Computed values

- non-crystalline HfO₂ with 6.7 surface OH groups per square nanometer, HfCl4 adsorbed on a full inhibitor layer of benzoic acid (bound by PhCOOH + OH* → C7H5O2* + H2O; 5.0 per nm²), less one molecule per cell,, surface cell area 1.19 nm²: transition-state theory on ωB97M-V//r2SCAN+rVV10 (remark: not checked against measurements; one patch of a glass that a learned potential made; with estimated vibrations) activation energy for molecular desorption from the Arrhenius equation at 250 °C 0.54 eV, log10[k_des,mol (s⁻¹)] at 150 °C 10.0, log10[k_des,mol (s⁻¹)] at 250 °C 11.3, log10[k_des,mol (s⁻¹)] at 350 °C 12.1